A recoiling C atom in C in Fd-3m (bonded to 4 C, 184-atom cell at 0 K, kicked about 3° off [111], 3° from pointing at a bonded neighbour, on a line that passes 0.1 Å from the C atom 1.5 Å ahead, one trajectory after a recoil of 35.7 eV) was studied in r²SCAN (remark: not checked against measurements), where its potential energy over the perfect crystal's (at the trajectory's highest frame) equals 28.57 eV.
Within RPBE, the Σ53 (6-41)[11-2] symmetric tilt grain boundary in bcc Ta (remark: the same calculation in r2SCAN missed its lab check; may depend on the cell's size) is found to have a grain boundary energy of 1.341 J/m².
A surface N atom (bonded to 2 H and Si, and to Hf of the adsorbate; donating an H bond to N; level with the adsorbate-free surface's top heavy atom; one of 3 alike) beside the adsorbed product of the step N-H* + HfBr4 → N-HfBr3* + HBr on β-Si3N4(0001) slab terminated by 6.0 NH2 and 6.0 NH per square nanometer of surface (adsorption density 0.67 nm⁻²) was studied in r2SCAN ΔSCF on r2SCAN+rVV10 geometries (remark: its lab check passed, but had no case like this; the product may have lower forms), where its core-level N 1s binding energy (from the vacuum level of the adsorbate-free surface, calibrated to one measured line) equals 402.20 eV, its core-level N 1s binding-energy shift (relative to the substrate's own line) equals 1.78 eV, its initial-state part of the N 1s shift (relative to the substrate's own line) equals 1.21 eV and its final-state (screening) part of the N 1s shift (relative to the substrate's own line) equals 0.57 eV.
The reaction O-H* + SiMe3(NC4H8) → O-SiMe3* + pyrrolidine (first ligand exchange) on amorphous SiO2 with 4.1 OH per nm² (1.45 nm² cell) was studied in ωB97M-V//r2SCAN+rVV10 with a CCSD(T) cluster correction (remark: r2SCAN+rVV10 missed its lab check on barriers; a barrierless path may exist; one patch of a glass that a learned potential made; the saddle covers only part of the step), where its activation barrier (from an intermediate) equals 0.41 eV, its transition-state energy (relative to the separated reactants) equals -0.78 eV, its reverse barrier (from the adsorbed products) equals 1.09 eV and its overall barrier (largest rise from any state to a later one, desorption included) equals 0.89 eV.